Computed values

Compound	Space group	System	Method	Remark	Result
Ti<sub>3</sub>WC<sub>4</sub>	R-3m	tantalum on the titanium site (site 2 of 2), sublattice concentration 1/12	DFT-PBE	-	near-Fermi-level density of states (DOS, window half-width ≈ 0.4 eV) 0.306 states/eV per atom
α-GeTe (11-20)	R3m	16.9 Å thick	DFT-PBEsol	doubtful: it includes the strain energy of another functional's geometry	E<sub>surf</sub> 0.47 J m-2
AlGa<sub>2</sub>As<sub>3</sub> (100)	Imm2	8.1 Å thick	DFT-PBE	-	valence band maximum below the vacuum level 5.11 eV
ordered YInGa<sub>1.5</sub>Al<sub>0.5</sub>N<sub>4</sub>	Pm	-	DFT (LDA)	-	calculated energy band gap 1.10 eV